Relaxed structures from a DFT study of gaseous SbMe2(NEtMe); name: (ethylmethylamido)dimethylantimony

They can include metastable forms and fragments. An ion may have rearranged or come apart. Learned potentials proposed many of the starting structures.

The neutral form of SbMe2(NEtMe) (5 C, 14 H, 1 N and 1 Sb atoms, singlet), relaxed in ωB97X-D3(BJ):
21
pbc="F F F"
Sb 0.167 -0.34 1.54
C -1.065 1.189 2.379
H -0.672 1.469 3.369
H -1.082 2.084 1.742
H -2.09 0.81 2.501
C 1.749 1.013 1.022
H 1.355 1.895 0.499
H 2.256 1.344 1.942
H 2.487 0.511 0.379
C 0.747 -1.854 -1.656
C -0.613 -1.681 -0.975
N -0.792 -0.435 -0.24
C -0.861 0.746 -1.077
H 0.942 -1.053 -2.385
H 0.8 -2.815 -2.193
H 1.562 -1.84 -0.912
H -1.416 -1.756 -1.733
H -0.774 -2.518 -0.274
H -1.648 0.619 -1.844
H 0.082 0.988 -1.608
H -1.134 1.625 -0.475

The cation of SbMe2(NEtMe) (5 C, 14 H, 1 N and 1 Sb atoms, charge +1, doublet), relaxed in ωB97X-D3(BJ):
21
pbc="F F F"
Sb 1.127 -0.136 1.121
C -0.614 -0.676 2.201
H -0.339 -0.699 3.267
H -1.412 0.066 2.059
H -0.962 -1.678 1.916
C 1.145 1.919 1.655
H 0.153 2.369 1.518
H 1.416 1.965 2.722
H 1.904 2.471 1.085
C -0.441 -2.08 -1.409
C -0.968 -0.664 -1.138
N 0.105 0.209 -0.693
C 0.656 1.118 -1.668
H 0.345 -2.071 -2.177
H -1.27 -2.707 -1.768
H -0.036 -2.543 -0.496
H -1.423 -0.238 -2.045
H -1.732 -0.691 -0.345
H 0.925 0.567 -2.587
H 1.538 1.639 -1.275
H -0.116 1.86 -1.942

The neutral form of SbMe(NEtMe) (4 C, 11 H, 1 N and 1 Sb atoms, doublet), relaxed in ωB97X-D3(BJ):
17
pbc="F F F"
Sb -1.207 1.798 0.076
C 0.541 2.374 -1.024
H 0.792 1.644 -1.806
H 0.331 3.341 -1.505
H 1.403 2.5 -0.353
C 0.395 -1.45 -0.953
C 0.705 -0.597 0.279
N -0.446 0.095 0.832
C -1.335 -0.735 1.621
H 0.002 -0.822 -1.769
H -0.359 -2.221 -0.73
H 1.301 -1.961 -1.318
H 1.141 -1.235 1.072
H 1.481 0.142 0.026
H -1.793 -1.561 1.042
H -2.156 -0.128 2.034
H -0.795 -1.184 2.475

The cation of SbMe(NEtMe) (4 C, 11 H, 1 N and 1 Sb atoms, charge +1, singlet), relaxed in ωB97X-D3(BJ):
17
pbc="F F F"
Sb -0.147 1.633 -0.345
C -2.238 1.803 -0.121
H -2.546 1.541 0.904
H -2.514 2.849 -0.319
H -2.764 1.153 -0.837
C 2.513 0.012 -0.318
C 1.357 -0.904 0.031
N 0.035 -0.249 0.05
C -1.045 -1.175 0.393
H 2.632 0.83 0.412
H 2.412 0.445 -1.327
H 3.448 -0.567 -0.308
H 1.295 -1.738 -0.69
H 1.51 -1.356 1.026
H -1.075 -1.994 -0.343
H -2.018 -0.674 0.405
H -0.856 -1.61 1.387

The anion of SbMe(NEtMe) (4 C, 11 H, 1 N and 1 Sb atoms, charge -1, singlet), relaxed in ωB97X-D3(BJ):
17
pbc="F F F"
Sb -1.545 0.84 -1.42
C -0.263 2.376 -0.494
H 0.814 2.229 -0.676
H -0.558 3.344 -0.936
H -0.434 2.442 0.593
C 1.55 -0.79 -0.304
C 0.206 -1.506 -0.511
N -0.983 -0.751 -0.177
C -1.155 -0.565 1.243
H 1.671 -0.445 0.736
H 1.605 0.089 -0.964
H 2.397 -1.46 -0.541
H 0.135 -1.801 -1.572
H 0.214 -2.45 0.082
H -1.102 -1.538 1.782
H -2.146 -0.121 1.435
H -0.406 0.106 1.725
